* O vacancy plus H close to the interface between amorphous Al$_2$O$_3$ and β-phase Ga$_2$O$_3$($\bar{2}$01), 3.3 Å into β-Ga$_2$O$_3$ from interface 1: HISS (remark: one site in one model; not checked against measurements) detachment energy of hydrogen as a free atom, with the charge state staying at +1 3.69 eV, binding energy (positive if bound) relative to a free H atom (Fermi level at the CBM of β-Ga2O3) 1.93 eV
* nitrogen on the oxygen site with added hydrogen near the interface of a-SiO$_2$ on a-InGaZnO$_4$, z = 1.3 Å into amorphous InGaZnO$_4$, with z = 0 at interface 1: r²SCAN (remark: one site in one model; includes a wider rearrangement of the stack; an unsure charge correction; the passivant doesn't stay bonded at the defect; not checked against measurements) detachment energy of hydrogen as a free atom, with the charge state staying at +5 3.30 eV, detachment energy of hydrogen as a free atom, with the charge state staying at +4 3.36 eV, dissociation energy for release of a free H atom, E$_F$ = E$_{VBM}$ of a-InGaZnO$_4$ 4.86 eV, dissociation energy for release of a free H atom, E$_F$ at midgap of a-InGaZnO$_4$ 4.10 eV
* nitrogen on the oxygen site with added hydrogen near the interface of a-Al$_2$O$_3$ on a-InGaZnO$_4$, z = 0.2 Å into amorphous InGaZnO$_4$, with z = 0 at interface 1: HISS (remark: one site in one model; not checked against measurements) detachment energy of hydrogen as a free atom, with the charge state staying at 0 4.45 eV, binding energy of H relative to a free H atom (positive if bound), Fermi level at the CBM of amorphous InGaZnO$_4$ 3.80 eV